Relaxed structures from a DFT study of an As dangling bond (backed by one As, one Ga and one In) near the interface of Al2O3 on As-terminated In0.5Ga0.5As(001)

They can include metastable forms and reference structures, such as a clean host or a free molecule. Learned potentials proposed many of the starting structures, and made any amorphous part.

A reaction's end (Al58As56ClGa24H5In24O81), relaxed in r2SCAN:
249
Lattice="11.849 0 0 0 11.7451 0 -0.5169 -0.4714 31.2563" pbc="T T T"
As 0.919 0.744 0.23
As 4.14 4.708 0.217
As 7.95 2.082 0.253
As 8.115 7.745 0.261
As 10.647 4.842 0.394
H 5.248 5.733 0.412
As 0.67 6.508 0.482
As 9.6 9.705 0.64
As 3.467 9.37 0.662
In 11.799 2.768 1.561
In 5.795 8.725 1.557
Ga 2.645 11.487 1.61
Ga 8.524 0.011 1.744
In 5.72 2.947 1.689
Ga 2.617 5.723 1.896
Ga 9.005 5.945 1.854
In 11.696 8.615 1.874
As 4.102 1.316 3.01
As 10.082 1.396 3.103
As 7.388 4.426 3.105
As 4.182 7.196 3.173
As 7.252 10.184 3.203
As 1.414 4.125 3.291
As 1.388 10.144 3.297
As 10.136 7.295 3.504
Ga 8.688 2.841 4.563
In 5.652 11.673 4.631
Ga 2.845 2.736 4.666
In 5.713 5.726 4.68
Ga 2.806 8.651 4.658
In 11.583 11.631 4.658
In 11.716 5.653 4.765
Ga 8.65 8.761 4.752
As 1.418 1.306 6.111
As 7.319 1.375 6.06
As 4.166 4.215 6.148
As 10.017 4.239 6.143
As 1.451 7.199 6.144
As 7.281 7.241 6.144
As 4.121 10.162 6.126
As 10.034 10.192 6.184
Ga 8.664 -0.074 7.574
In 5.762 2.782 7.624
In 11.67 2.789 7.577
Ga 2.791 5.718 7.571
Ga 8.666 5.764 7.576
In 5.71 8.713 7.625
In 11.662 8.67 7.588
Ga 2.755 11.597 7.602
As 10.051 1.342 9.038
As 1.403 4.291 9.031
As 4.119 7.189 9.042
As 4.136 1.316 9.069
As 7.32 4.307 9.069
As 10.036 7.217 9.051
As 1.397 10.14 9.071
As 7.328 10.197 9.053
In 11.644 -0.12 10.516
Ga 2.772 2.829 10.48
Ga 8.713 2.833 10.48
In 5.687 5.746 10.545
In 11.618 5.721 10.507
Ga 2.752 8.632 10.506
Ga 8.682 8.72 10.513
In 5.751 -0.117 10.565
As 1.37 1.422 11.931
As 4.166 10.069 11.935
As 7.355 1.427 11.978
As 4.111 4.248 12.021
As 10.07 4.218 11.998
As 1.352 7.181 11.973
As 7.297 7.237 11.959
As 10.059 10.177 12
Ga 2.792 -0.107 13.215
Ga 8.65 5.713 13.342
Ga 8.745 -0.003 13.429
Ga 2.658 5.676 13.443
In 5.779 2.85 13.523
In -0.21 8.67 13.461
In 5.73 8.652 13.528
In -0.173 2.816 13.561
As 1.412 10.321 14.708
As 4.116 1.265 14.753
As 9.936 7.143 14.82
As 7.366 10.303 14.812
As 4.014 7.112 14.869
As 7.326 4.416 15.009
As 10.104 1.37 15.089
As 1.379 4.255 15.119
Ga 2.875 8.93 16.106
Ga 8.697 8.794 16.217
In 5.609 -0.182 16.328
Ga 2.778 2.522 16.404
Ga 8.678 2.924 16.445
In 11.454 5.737 16.444
In -0.094 -0.172 16.541
In 5.542 5.717 16.521
As 0.644 8.068 17.183
As 6.568 7.986 17.486
H 8.423 0.319 17.716
As 4.549 3.521 17.739
As 10.567 9.511 17.737
As 2.105 0.571 17.771
As 7.312 1.354 17.758
As 4.634 9.616 17.789
H 3.638 6.395 18.209
As 9.971 4.491 18.254
H 3.578 7.108 18.425
Cl 1.319 7.973 19.297
Al 3.004 3.948 19.454
O 9.616 -0.269 19.744
O 1.392 4.639 19.763
O 6.865 5.91 19.824
Al -0.17 3.729 19.871
Al 6.907 7.847 19.902
O -0.007 1.941 19.969
Al 8.623 5.714 19.979
Al 1.569 1.034 20.085
Al 7.46 1.738 20.195
O 6.927 9.62 20.185
O 4.534 0.336 20.326
O 8.775 7.49 20.403
Al 10.399 1.033 20.505
O 9.13 2.321 20.521
Al 8.338 10.655 20.523
O 2.748 2.473 20.638
O 3.81 5.152 20.574
O 6.09 2.784 20.712
Al 5.646 10.827 20.684
Al 4.494 1.948 20.777
Al 5.458 5.753 20.883
O 7.145 0.164 20.975
Al 2.095 5.867 21.031
O 5.452 7.522 21.102
O 1.153 -0.135 21.303
O 11.136 3.854 21.595
O 8.731 4.951 21.603
O 2.67 7.46 21.602
O 0.361 6.391 21.671
Al 9.855 8.229 21.681
O -0.315 8.887 21.938
O 9.126 9.857 21.89
Al 9.335 3.315 22.017
Al 4.171 8.301 22.088
O 4.748 10.03 22.058
O 10.499 0.731 22.283
O 6.236 5.13 22.407
Al 0.668 10.394 22.406
O 4.408 2.646 22.507
Al 6.175 3.328 22.466
O 1.972 4.743 22.488
Al 1.074 7.83 22.49
O 7.792 2.549 22.649
Al 0.181 4.964 22.65
Al 2.711 3.197 22.756
Al 7.921 5.89 22.93
O 9.281 7.147 22.998
O 1.927 9.392 23.108
Al 9.747 10.836 23.229
O 1.243 2.403 23.326
Al 11.411 1.824 23.357
Al 4.8 10.973 23.617
O 10.097 2.984 23.68
O 5.897 0.743 23.76
O 4.138 7.729 23.796
O 11.421 10.762 23.846
O 8.483 0.013 24.02
Al 7.484 1.471 24.018
O 3.541 0.513 24.14
O 1.236 7.277 24.182
O 6.112 3.154 24.317
O -0.4 5.141 24.341
O 7.104 7.051 24.257
Al 4.641 1.941 24.446
O 8.317 4.841 24.389
O 6.147 10.006 24.4
O 9.07 9.428 24.542
O 3.228 3.305 24.627
Al 8.824 7.705 24.637
Al 2.596 8.555 24.619
Al 5.424 7.183 24.845
Al 9.958 4.277 24.907
O 3.78 9.972 24.891
Al 7.733 10.443 24.982
O -0.041 1.42 25.057
Al 6.691 4.614 25.124
Al 1.529 2.402 25.224
O 5.138 5.475 25.305
Al -0.121 -0.278 25.431
Al 0.839 6.006 25.38
Al 3.026 -0.295 25.698
O 7.908 1.658 25.813
Al 3.624 4.61 25.831
O 2.517 5.907 25.985
O 9.594 6.953 25.969
Al 5.334 9.855 26.024
O 1.364 10.743 25.968
O 1.005 3.732 26.238
O 2.461 1.313 26.296
O 4.948 1.97 26.273
O 5.361 8.099 26.366
O 2.263 8.445 26.378
O 10.317 0.021 26.503
O 9.871 3.445 26.459
Al 9.538 1.656 26.612
O 7.126 10.276 26.62
Al 6.567 2.313 26.776
O 6.839 4.074 26.768
O 4.427 11.121 26.908
O 0.319 6.672 26.959
Al 10.609 7.533 27.251
O 11.16 9.233 27.284
Al 1.151 9.553 27.378
O 3.525 3.846 27.472
Al 2.174 6.981 27.513
Al 3.513 2.028 27.553
Al 1.126 3.662 27.988
Al 10.627 10.803 28.01
Al 5.229 7.62 28.094
Al 9.708 3.7 28.314
O 3.858 6.527 28.292
Al 7.694 10.019 28.284
O 9.391 1.925 28.385
O 6.907 2.004 28.44
Al 6.773 4.832 28.362
O 6.606 6.567 28.446
O 8.395 8.461 28.385
O 0.466 11.119 28.396
O 1.854 2.127 28.623
O 11.37 4.109 28.678
O 1.712 5.282 28.724
O 1.772 8.434 28.704
O 9.057 11.108 28.747
Al 4.756 11.213 28.675
O 8.48 4.903 28.77
O 10.341 6.76 28.845
O 4.709 9.16 28.818
O 4.458 1.334 28.924
Al 3.637 4.884 28.998
O 6.551 11.166 29.044
Al 8.448 6.854 29.105
Al 8.015 0.802 29.228
O 5.441 4.087 29.231
O 2.973 11.035 29.197
Al -0.067 5.745 29.326
Al 1.551 0.458 29.363
Al 3.06 9.274 29.613
Al 5.682 2.346 29.717
H 9.507 9.431 30.467

A reaction's end (Al58As56ClGa24H5In24O81), relaxed in r2SCAN:
249
Lattice="11.849 0 0 0 11.7451 0 -0.5169 -0.4714 31.2563" pbc="T T T"
As 0.916 0.724 0.24
As 7.966 2.084 0.208
As 4.169 4.735 0.226
As 8.131 7.768 0.264
As 10.674 4.88 0.425
H 5.274 5.766 0.401
As 0.704 6.533 0.506
As 9.62 9.731 0.627
As 3.472 9.364 0.662
In -0.026 2.78 1.549
In 5.812 8.748 1.548
Ga 2.662 11.492 1.608
Ga 8.541 0.035 1.728
In 5.756 2.962 1.661
Ga 2.648 5.747 1.909
Ga 9.027 5.977 1.874
In 11.721 8.649 1.867
As 4.128 1.34 3
As 10.098 1.42 3.1
As 7.408 4.442 3.107
As 4.209 7.223 3.187
As 7.27 10.208 3.2
As 1.438 4.139 3.291
As 1.412 10.162 3.312
As 10.161 7.337 3.512
In 5.674 -0.045 4.623
Ga 8.71 2.864 4.564
Ga 2.873 2.757 4.662
In 5.739 5.745 4.682
Ga 2.829 8.671 4.671
In 11.603 11.66 4.655
In 11.739 5.678 4.754
Ga 8.669 8.795 4.756
As 1.442 1.334 6.116
As 7.338 1.399 6.067
As 10.042 4.268 6.145
As 4.147 10.193 6.135
As 4.187 4.239 6.156
As 1.472 7.215 6.155
As 7.305 7.265 6.151
As 10.054 10.225 6.192
Ga 2.781 -0.115 7.606
Ga 8.686 -0.043 7.581
In 5.784 2.809 7.628
In 11.698 2.822 7.578
Ga 2.813 5.738 7.583
Ga 8.692 5.791 7.58
In 5.738 8.743 7.628
In 11.684 8.697 7.586
As 10.078 1.376 9.046
As 4.142 7.221 9.049
As 4.16 1.349 9.086
As 1.427 4.314 9.056
As 7.345 4.332 9.077
As 10.059 7.249 9.06
As 1.42 10.171 9.072
As 7.353 10.228 9.07
In 11.669 -0.089 10.516
Ga 2.796 2.852 10.509
Ga 8.74 2.861 10.488
In 5.713 5.777 10.544
In 11.643 5.76 10.517
Ga 2.777 8.671 10.504
Ga 8.708 8.748 10.524
In 5.779 -0.08 10.579
As 4.187 10.104 11.948
As 1.394 1.427 11.961
As 7.395 1.452 12.002
As 4.138 4.292 12.036
As 10.088 4.26 12.007
As 1.369 7.241 11.982
As 7.315 7.273 11.971
As 10.094 10.206 12.018
Ga 2.818 -0.098 13.258
Ga 2.686 5.746 13.434
Ga 8.655 5.744 13.351
Ga 8.79 0.016 13.451
In 5.818 2.892 13.525
In -0.173 8.725 13.498
In 5.755 8.697 13.536
In -0.161 2.845 13.554
As 4.143 1.312 14.746
As 9.966 7.166 14.83
As 1.468 10.324 14.81
As 4.033 7.177 14.892
As 7.388 10.34 14.852
As 7.335 4.474 15.025
As 10.134 1.406 15.12
As 1.394 4.33 15.066
Ga 8.601 8.702 16.208
Ga 2.91 8.92 16.241
Ga 2.833 2.688 16.332
In 5.605 -0.128 16.351
In 11.49 5.764 16.444
Ga 8.703 2.991 16.458
In 5.517 5.761 16.537
In 0.13 0.08 16.556
As 0.812 7.937 17.41
As 10.757 9.536 17.447
As 6.568 7.981 17.551
H 8.396 0.381 17.707
As 7.294 1.426 17.728
As 4.603 3.589 17.708
As 2.215 0.885 17.855
As 4.696 9.657 17.859
As 10.019 4.485 18.228
H 0.954 7.781 18.907
H 10.612 9.447 18.937
Al 3.034 3.918 19.442
O 9.538 11.381 19.636
Al -0.122 3.67 19.834
O 1.431 4.618 19.754
O 6.91 5.879 19.83
O -0.043 1.838 19.912
Al 8.671 5.68 19.985
Al 6.924 7.8 19.964
Cl 1.337 10.405 20.078
Al 7.403 1.748 20.168
O 6.882 9.572 20.198
Al 1.56 1.023 20.305
Al 10.292 0.991 20.345
O 4.432 0.328 20.39
O 9.086 2.302 20.434
O 8.787 7.467 20.417
O 3.86 5.171 20.485
Al 8.264 10.627 20.5
Al 5.562 10.787 20.619
O 2.769 2.518 20.733
O 6.052 2.769 20.739
O 7.071 0.149 20.881
Al 4.475 1.923 20.894
Al 5.498 5.704 20.88
Al 2.167 5.846 21.055
O 5.459 7.471 21.124
O 2.608 7.54 21.392
O 11.203 3.765 21.532
O 8.807 4.846 21.558
O 0.448 6.23 21.712
Al 9.766 8.214 21.779
O 11.455 8.793 21.898
O 9.044 9.853 21.889
O 1.058 0.538 22.042
Al 9.425 3.195 22.008
Al 4.118 8.285 22.032
O 4.715 10.005 22.026
O 10.368 0.675 22.117
Al 0.701 10.471 22.327
O 6.295 5.07 22.388
Al 1.019 7.802 22.415
Al 6.228 3.276 22.515
O 7.834 2.462 22.632
O 4.452 2.634 22.589
O 2.275 4.896 22.553
Al 0.399 4.701 22.709
Al 2.798 3.284 22.836
Al 7.997 5.71 22.9
Al -0.136 1.643 23.034
O 9.117 7.103 23.031
O 1.908 9.406 23.029
Al 9.744 10.976 23.056
O 1.119 2.93 23.306
O 10.252 2.796 23.614
Al 4.797 10.953 23.596
O 4.075 7.69 23.739
O 11.33 10.662 23.746
O 5.922 0.725 23.767
O 8.482 -0.083 24.038
Al 7.528 1.412 24.033
O 3.561 0.512 24.148
O 1.186 7.359 24.147
O 8.433 4.69 24.323
O -0.353 5.108 24.328
O 6.171 3.171 24.356
O 6.12 9.946 24.357
Al 4.68 1.923 24.479
O 7.023 6.69 24.485
Al 2.539 8.59 24.577
O 0.303 1.2 24.716
O 3.213 3.225 24.679
Al 8.735 7.519 24.749
O 8.967 9.213 24.661
Al 10.072 4.105 24.822
Al 5.286 7.087 24.858
O 3.761 9.954 24.852
Al 7.719 10.32 24.95
Al 6.726 4.758 25.085
Al 1.545 2.362 25.245
Al -0.086 -0.364 25.293
O 5.014 5.395 25.315
Al 0.751 6.128 25.335
Al 3.019 -0.319 25.69
O 7.924 1.629 25.808
Al 3.543 4.562 25.861
O 1.366 10.652 25.912
O 2.388 5.822 25.968
Al 5.31 9.812 25.991
O 9.572 6.814 26.057
O 2.47 1.252 26.346
O 4.96 1.966 26.29
O 0.924 3.542 26.327
O 5.298 8.057 26.342
O 10.455 0.111 26.431
O 9.908 3.386 26.429
O 2.277 8.386 26.352
Al 9.529 1.636 26.616
O 7.075 10.222 26.591
Al 6.586 2.386 26.705
O 6.873 4.146 26.728
O 4.413 11.069 26.897
O 0.284 6.713 26.959
O 11.147 9.237 27.243
Al 10.555 7.542 27.291
Al 1.149 9.502 27.345
O 3.483 3.807 27.498
Al 2.136 6.934 27.495
Al 3.515 1.99 27.575
Al 10.673 10.834 27.93
Al 1.103 3.594 28.044
Al 5.2 7.593 28.076
Al 7.717 9.989 28.224
Al 9.705 3.697 28.267
Al 6.776 4.846 28.341
O 3.836 6.486 28.256
O 8.458 8.438 28.345
O 9.39 1.919 28.382
O 6.917 2.018 28.374
O 0.502 11.083 28.383
O 6.601 6.58 28.458
O 9.072 11.116 28.616
O 1.874 2.088 28.693
O 11.347 4.083 28.722
O 1.685 5.255 28.737
O 1.777 8.411 28.686
Al 4.775 11.181 28.658
O 8.483 4.897 28.768
O 4.714 9.128 28.821
O 4.486 1.299 28.926
O 10.353 6.755 28.896
Al 3.622 4.86 28.996
O 6.583 11.142 29.013
Al 8.46 6.842 29.107
Al 8.007 0.79 29.158
O 5.444 4.079 29.204
O 3 11.013 29.218
Al 1.569 0.415 29.371
Al -0.077 5.718 29.357
Al 3.061 9.251 29.601
Al 5.712 2.337 29.663
H 9.51 9.467 30.449

A reaction's end (Al58As56ClGa24H5In24O81), relaxed in r2SCAN:
249
Lattice="11.849 0 0 0 11.7451 0 -0.5169 -0.4714 31.2563" pbc="T T T"
As 0.933 0.741 0.23
As 7.961 2.079 0.246
As 4.153 4.702 0.209
As 8.13 7.741 0.257
As 10.66 4.835 0.387
H 5.26 5.727 0.403
As 0.681 6.502 0.471
As 9.617 9.7 0.634
As 3.485 9.368 0.659
In 11.812 2.765 1.559
In 5.812 8.72 1.553
Ga 2.66 11.484 1.607
Ga 8.54 0.006 1.738
In 5.734 2.942 1.684
Ga 9.021 5.939 1.85
Ga 2.63 5.718 1.888
In 11.712 8.607 1.869
As 4.119 1.31 3.008
As 10.097 1.39 3.1
As 7.402 4.42 3.102
As 4.197 7.19 3.167
As 7.27 10.178 3.201
As 1.43 4.12 3.287
As 1.404 10.137 3.293
As 10.152 7.289 3.5
Ga 8.703 2.835 4.56
In 5.67 11.667 4.628
Ga 2.861 2.73 4.664
In 5.728 5.72 4.677
Ga 2.823 8.644 4.652
In 11.599 11.624 4.655
In 11.731 5.647 4.762
Ga 8.668 8.754 4.751
As 1.435 1.298 6.109
As 7.337 1.367 6.058
As 4.183 4.207 6.147
As 10.033 4.231 6.139
As 1.47 7.192 6.14
As 7.298 7.232 6.142
As 4.139 10.153 6.122
As 10.053 10.184 6.185
Ga 8.683 -0.082 7.574
In 5.78 2.774 7.623
In 11.686 2.78 7.574
Ga 2.807 5.711 7.571
Ga 8.683 5.754 7.576
In 5.729 8.707 7.623
In 11.683 8.66 7.589
Ga 2.775 11.588 7.599
As 10.069 1.335 9.039
As 1.417 4.284 9.029
As 4.14 7.18 9.04
As 10.056 7.206 9.049
As 4.157 1.305 9.067
As 7.34 4.295 9.072
As 1.422 10.128 9.072
As 7.347 10.19 9.053
In 11.663 -0.133 10.51
Ga 2.79 2.82 10.471
Ga 8.731 2.821 10.488
In 5.708 5.738 10.545
In 11.629 5.706 10.512
Ga 2.779 8.621 10.509
Ga 8.704 8.71 10.51
In 5.773 -0.124 10.569
As 1.39 1.412 11.92
As 4.199 10.055 11.944
As 7.375 1.416 11.992
As 4.13 4.234 12.013
As 10.081 4.207 12.013
As 1.37 7.169 11.969
As 7.324 7.225 11.958
As 10.078 10.168 11.998
Ga 2.819 -0.108 13.202
Ga 8.772 -0.016 13.441
Ga 2.676 5.659 13.431
Ga 8.655 5.701 13.364
In 5.802 2.855 13.529
In 5.78 8.644 13.539
In -0.19 8.66 13.454
In -0.161 2.787 13.56
As 4.143 1.256 14.743
As 1.435 10.317 14.686
As 4.044 7.093 14.848
As 9.965 7.134 14.827
As 7.425 10.278 14.846
As 7.316 4.427 15.039
As 10.121 1.354 15.109
As 1.4 4.227 15.104
Ga 2.92 8.924 16.05
In 5.634 -0.198 16.317
Ga 8.754 8.762 16.272
Ga 2.793 2.503 16.39
In 11.467 5.689 16.427
In -0.047 -0.19 16.539
Ga 8.684 2.925 16.456
In 5.504 5.721 16.572
As 0.74 7.995 17.128
As 6.566 7.982 17.494
H 8.425 0.314 17.722
As 4.539 3.514 17.747
As 2.138 0.562 17.777
As 7.314 1.348 17.756
As 10.699 9.466 17.784
As 4.633 9.611 17.762
As 9.945 4.476 18.238
Cl 1.818 7.713 19.107
Al 2.977 3.952 19.437
H 10.821 7.387 19.467
O 9.608 -0.288 19.731
O 1.362 4.615 19.753
O 6.814 5.887 19.791
Al -0.191 3.709 19.858
Al 6.868 7.855 19.911
O -0.014 1.924 19.958
Al 8.566 5.708 19.961
H 11.203 6.962 19.953
Al 1.57 1.031 20.083
Al 7.459 1.738 20.192
O 6.901 9.634 20.177
O 4.534 0.346 20.316
O 8.664 7.486 20.439
Al 10.393 1.014 20.495
O 9.134 2.311 20.513
O 3.791 5.174 20.529
Al 8.325 10.652 20.519
O 2.741 2.477 20.64
O 6.094 2.791 20.699
Al 5.64 10.842 20.692
Al 4.494 1.963 20.754
Al 5.435 5.752 20.875
O 7.146 0.169 20.983
Al 2.093 5.889 20.994
O 5.441 7.522 21.108
O 1.159 -0.141 21.297
O 11.127 3.859 21.581
O 8.714 4.946 21.58
O 2.676 7.463 21.632
O 0.382 6.39 21.671
Al 9.848 8.217 21.653
O -0.307 8.879 21.909
O 9.126 9.846 21.875
Al 9.333 3.315 22.004
Al 4.171 8.307 22.099
O 4.741 10.038 22.058
O 10.502 0.717 22.272
O 6.226 5.134 22.396
Al 0.665 10.388 22.398
O 4.413 2.65 22.492
Al 6.176 3.332 22.455
O 1.989 4.745 22.459
Al 1.081 7.829 22.498
O 7.79 2.548 22.637
Al 0.203 4.95 22.635
Al 2.711 3.194 22.728
Al 7.921 5.896 22.911
O 9.302 7.137 22.985
O 1.92 9.396 23.118
Al 9.744 10.822 23.221
Al 11.411 1.817 23.343
O 1.237 2.417 23.309
Al 4.797 10.977 23.618
O 10.096 2.974 23.666
O 5.896 0.743 23.755
O 4.144 7.737 23.806
O 11.417 10.749 23.839
O 8.481 0.008 24.006
Al 7.485 1.467 24.006
O 3.538 0.518 24.134
O 7.114 7.057 24.24
O 1.235 7.277 24.19
O 6.114 3.155 24.306
O -0.389 5.131 24.325
Al 4.641 1.946 24.435
O 8.322 4.842 24.371
O 6.146 10.006 24.395
O 9.07 9.425 24.528
O 3.23 3.307 24.613
Al 8.838 7.7 24.621
Al 2.597 8.555 24.623
Al 5.436 7.186 24.842
Al 9.963 4.273 24.888
O 3.78 9.977 24.891
O -0.029 1.413 25.039
Al 7.733 10.44 24.973
Al 6.699 4.612 25.112
Al 1.534 2.407 25.209
O 5.149 5.477 25.299
Al -0.117 -0.283 25.42
Al 0.845 5.992 25.378
Al 3.026 -0.29 25.694
O 7.911 1.656 25.8
Al 3.633 4.61 25.819
O 2.526 5.908 25.98
O 9.604 6.954 25.957
Al 5.336 9.858 26.021
O 1.367 10.743 25.966
O 1.009 3.738 26.225
O 2.462 1.319 26.288
O 4.951 1.974 26.263
O 9.876 3.444 26.442
O 5.371 8.101 26.363
O 2.269 8.447 26.381
O 10.323 0.021 26.493
Al 9.54 1.655 26.6
O 7.131 10.279 26.613
Al 6.571 2.312 26.766
O 6.85 4.073 26.757
O 4.43 11.127 26.904
O 0.326 6.665 26.958
Al 10.617 7.532 27.242
O 11.165 9.232 27.277
Al 1.156 9.554 27.379
Al 3.517 2.029 27.545
O 3.529 3.846 27.462
Al 2.181 6.98 27.509
Al 1.134 3.663 27.978
Al 10.632 10.804 28.001
Al 5.236 7.62 28.09
Al 9.715 3.701 28.298
O 3.865 6.528 28.289
Al 7.697 10.02 28.278
O 9.395 1.926 28.372
O 6.911 2.003 28.43
Al 6.782 4.831 28.351
O 6.613 6.565 28.44
O 8.396 8.462 28.38
O 0.468 11.119 28.394
O 1.857 2.128 28.616
O -0.473 4.111 28.663
O 1.721 5.28 28.717
O 1.775 8.432 28.705
O 9.062 11.109 28.738
Al 4.76 11.214 28.67
O 8.488 4.902 28.76
O 10.346 6.761 28.837
O 4.714 9.161 28.812
O 4.462 1.335 28.918
Al 3.644 4.883 28.99
O 6.555 11.167 29.038
Al 8.454 6.855 29.098
Al 8.02 0.803 29.219
O 5.448 4.087 29.219
O 2.976 11.034 29.192
Al -0.059 5.747 29.312
Al 1.556 0.459 29.358
Al 3.066 9.273 29.61
Al 5.688 2.347 29.709
H 9.524 9.425 30.461

A reaction's end (Al58As56ClGa24H5In24O81), relaxed in r2SCAN:
249
Lattice="11.849 0 0 0 11.7451 0 -0.5169 -0.4714 31.2563" pbc="T T T"
As 0.919 0.74 0.231
As 4.14 4.704 0.217
As 7.949 2.076 0.253
As 8.115 7.741 0.262
As 10.648 4.838 0.395
H 5.247 5.729 0.41
As 0.67 6.504 0.482
As 9.6 9.7 0.64
As 3.468 9.366 0.662
In 11.799 2.764 1.561
In 5.795 8.721 1.557
Ga 2.645 11.484 1.61
Ga 8.525 0.007 1.743
In 5.72 2.943 1.688
Ga 2.617 5.72 1.897
Ga 9.005 5.941 1.855
In 11.696 8.611 1.875
As 4.103 1.312 3.01
As 10.082 1.393 3.103
As 7.388 4.423 3.105
As 4.182 7.193 3.174
As 7.252 10.18 3.204
As 1.414 4.121 3.291
As 1.389 10.14 3.297
As 10.136 7.291 3.504
Ga 8.688 2.838 4.563
In 5.653 11.67 4.631
Ga 2.846 2.732 4.666
In 5.714 5.723 4.68
Ga 2.806 8.647 4.658
In 11.584 11.628 4.658
In 11.716 5.649 4.765
Ga 8.65 8.758 4.753
As 1.418 1.302 6.111
As 7.319 1.371 6.06
As 4.166 4.211 6.148
As 10.017 4.236 6.143
As 1.452 7.196 6.144
As 7.281 7.237 6.144
As 4.121 10.158 6.126
As 10.034 10.189 6.184
Ga 8.665 -0.078 7.574
In 5.762 2.779 7.624
In 11.671 2.785 7.577
Ga 2.791 5.714 7.572
Ga 8.666 5.761 7.577
In 5.711 8.709 7.625
In 11.662 8.666 7.589
Ga 2.756 11.594 7.602
As 10.052 1.339 9.038
As 1.403 4.288 9.031
As 4.12 7.185 9.042
As 4.137 1.313 9.069
As 7.321 4.303 9.069
As 10.037 7.214 9.051
As 1.398 10.136 9.071
As 7.329 10.194 9.053
In 11.644 -0.124 10.516
Ga 2.772 2.825 10.48
Ga 8.714 2.829 10.48
In 5.688 5.743 10.545
In 11.618 5.718 10.507
Ga 2.753 8.628 10.506
Ga 8.683 8.716 10.513
In 5.752 -0.121 10.566
As 1.371 1.418 11.931
As 4.167 10.065 11.935
As 7.356 1.423 11.978
As 4.111 4.245 12.021
As 10.071 4.214 11.998
As 1.352 7.178 11.973
As 7.297 7.234 11.959
As 10.06 10.174 12.001
Ga 2.793 -0.111 13.215
Ga 8.65 5.71 13.342
Ga 8.746 -0.006 13.43
Ga 2.658 5.673 13.443
In 5.779 2.846 13.522
In 5.731 8.649 13.528
In -0.21 8.666 13.462
In -0.173 2.812 13.562
As 1.412 10.317 14.709
As 4.116 1.262 14.753
As 9.936 7.139 14.82
As 7.367 10.299 14.812
As 4.014 7.109 14.87
As 7.326 4.413 15.009
As 10.105 1.366 15.089
As 1.38 4.251 15.119
Ga 2.876 8.926 16.106
Ga 8.698 8.791 16.218
In 5.61 -0.186 16.328
Ga 2.778 2.518 16.404
Ga 8.679 2.921 16.445
In 11.454 5.732 16.443
In -0.094 -0.176 16.542
In 5.542 5.713 16.521
As 0.645 8.063 17.181
As 6.57 7.982 17.486
H 8.422 0.316 17.717
As 4.55 3.517 17.739
As 10.569 9.506 17.739
As 2.105 0.568 17.772
As 7.311 1.351 17.758
As 4.635 9.613 17.788
H 3.658 6.398 18.229
As 9.97 4.486 18.254
H 3.596 7.113 18.436
Cl 1.321 7.962 19.295
Al 3.002 3.941 19.454
O 9.614 -0.275 19.743
O 1.391 4.632 19.762
O 6.863 5.904 19.823
Al -0.172 3.723 19.87
Al 6.906 7.841 19.902
O -0.008 1.935 19.969
Al 8.621 5.708 19.979
Al 1.567 1.028 20.086
Al 7.459 1.732 20.196
O 6.925 9.614 20.186
O 4.531 0.33 20.327
O 8.773 7.483 20.402
Al 10.397 1.027 20.504
O 9.129 2.315 20.521
Al 8.336 10.649 20.523
O 2.746 2.468 20.64
O 3.809 5.145 20.575
O 6.088 2.778 20.712
Al 5.643 10.82 20.683
Al 4.492 1.942 20.778
Al 5.457 5.747 20.883
O 7.143 0.158 20.974
Al 2.094 5.86 21.031
O 5.451 7.515 21.102
O 1.152 -0.141 21.302
O 11.134 3.848 21.594
O 8.729 4.945 21.602
O 2.668 7.454 21.602
O 0.359 6.385 21.67
Al 9.853 8.223 21.681
O -0.316 8.881 21.937
O 9.125 9.851 21.889
Al 9.334 3.309 22.017
Al 4.169 8.295 22.088
O 4.746 10.023 22.058
O 10.497 0.725 22.283
O 6.234 5.124 22.407
Al 0.666 10.387 22.405
O 4.407 2.639 22.508
Al 6.174 3.322 22.466
O 1.97 4.737 22.488
Al 1.073 7.824 22.489
O 7.79 2.542 22.648
Al 0.18 4.957 22.65
Al 2.708 3.19 22.754
Al 7.919 5.884 22.93
O 9.279 7.141 22.998
O 1.926 9.386 23.107
Al 9.745 10.829 23.229
O 1.241 2.396 23.326
Al 11.408 1.817 23.357
Al 4.799 10.966 23.617
O 10.096 2.978 23.68
O 5.896 0.737 23.759
O 4.136 7.723 23.796
O 11.419 10.755 23.846
O 8.481 0.007 24.019
Al 7.483 1.464 24.018
O 3.539 0.506 24.14
O 1.234 7.272 24.181
O 6.111 3.147 24.317
O -0.401 5.135 24.341
O 7.102 7.044 24.257
Al 4.639 1.935 24.445
O 8.315 4.834 24.389
O 6.146 9.999 24.4
O 9.068 9.422 24.541
O 3.226 3.298 24.626
Al 8.822 7.698 24.637
Al 2.594 8.549 24.619
Al 5.422 7.176 24.845
Al 9.956 4.271 24.907
O 3.778 9.965 24.891
Al 7.731 10.437 24.982
O -0.043 1.413 25.057
Al 6.69 4.608 25.124
Al 1.527 2.395 25.224
O 5.136 5.468 25.305
Al -0.123 -0.285 25.431
Al 0.837 6.002 25.379
Al 3.025 -0.302 25.698
O 7.907 1.652 25.812
Al 3.622 4.603 25.83
O 2.514 5.899 25.984
O 9.591 6.947 25.969
Al 5.333 9.849 26.024
O 1.362 10.735 25.968
O 1.002 3.723 26.238
O 2.459 1.306 26.296
O 4.946 1.963 26.272
O 5.359 8.092 26.366
O 2.261 8.437 26.378
O 10.315 0.013 26.503
O 9.869 3.439 26.458
Al 9.537 1.649 26.611
O 7.125 10.268 26.62
Al 6.566 2.306 26.775
O 6.838 4.068 26.768
O 4.425 11.115 26.908
O 0.317 6.666 26.958
Al 10.607 7.527 27.251
O 11.158 9.226 27.284
Al 1.149 9.546 27.378
O 3.523 3.839 27.471
Al 2.171 6.973 27.513
Al 3.511 2.021 27.553
Al 1.124 3.656 27.988
Al 10.626 10.797 28.01
Al 5.227 7.613 28.094
Al 9.706 3.694 28.313
O 3.856 6.52 28.292
Al 7.692 10.012 28.285
O 9.39 1.918 28.384
O 6.906 1.997 28.439
Al 6.772 4.826 28.361
O 6.604 6.56 28.446
O 8.394 8.454 28.385
O 0.464 11.112 28.396
O 1.852 2.121 28.623
O 11.368 4.102 28.678
O 1.71 5.276 28.723
O 1.77 8.427 28.704
O 9.056 11.101 28.747
Al 4.754 11.206 28.675
O 8.479 4.895 28.771
O 10.34 6.752 28.845
O 4.707 9.153 28.818
O 4.457 1.327 28.923
Al 3.636 4.877 28.997
O 6.549 11.159 29.044
Al 8.446 6.848 29.105
Al 8.013 0.796 29.228
O 5.439 4.08 29.231
O 2.971 11.028 29.197
Al -0.069 5.738 29.328
Al 1.549 0.451 29.362
Al 3.059 9.267 29.613
Al 5.681 2.339 29.716
H 9.507 9.426 30.467
